First-principles data

## Si(111), with one H on each top Si atom, after adsorbing 5.2 HCl per nm², removal of one surface atom as SiCl3(g), 1.15 nm² cell
r²SCAN+rVV10 results
remark: not checked against measurements; a rebuilt layer, which a real surface needn't reach; an upper bound
removal energy of the most easily removed site found, with surface species providing any ligands: 3.33 eV